Calculations on Cu7W6 (R-3m) (+3% uniaxial deformation along [1-100]) with N12 yield an electronic density of states near the Fermi level (within about 0.4 eV) of 0.694 states/eV per atom.
With GGA-PBEsol, we obtain for SnNi2Pd (P4/mmm) a bulk modulus K of 185 GPa.